Simulation summary

rutile-phase TiO2 doped substitutionally with 1 Al in place of Ti and interstitially with 1 H per 8 formula units, lowest-energy config. found, fully strained (101) epi film on IrO2, SG P1, ideal rutile a, b, c axes by DFT (LDA) (remark: not checked against measurements; for one orientation of the dopants; undoped rutile TiO2 comes out much too soft; includes local shifts around the defects) => average polar displacement of Ti along a 0.013 angstrom, site-averaged Ti polar displacement δ_b 0.020 angstrom, mean polar off-centring of titanium along the c axis 0.042 angstrom, ionic polarization calculated from formal charges 7.7 μC/cm2